cubic Laves phase Ir₂Sc was studied in PBE, where its a-axis lattice constant equals 7.402 angstrom. Measurements on Ir2Sc (Fd-3m) find a = 7.348 Å (C15).

Within r2SCAN+D4, B₈Na₂O₁₃ [P2₁/c] is found to have an a-axis lattice constant of 8.315 angstrom, a unit-cell edge length b of 17.704 angstrom, a length of lattice vector c of 6.472 angstrom and an angle between the a and c axes of 98.37 deg.